| formula | symmetry | case | functional | remark | electron effective mass [m_e] |
|---|---|---|---|---|---|
| trigonal WMoS2Se2 | P-3m1 | +1% uniaxial strain along [1-100] | PBE+D3(BJ) | doubtful: the gap is so narrow that the bands may be inverted | 0.67 |
| ScAl3O6 | P-3m1 | - | r2SCAN+rVV10 | - | 1.93 |
| orthorhombic Mg2CrMoO8 | Amm2 | - | DFT-PBEsol | doubtful | 3.06 |
| tetragonal Li3AsO4 | I4/mmm | - | DFT-PBE | - | 1.08 |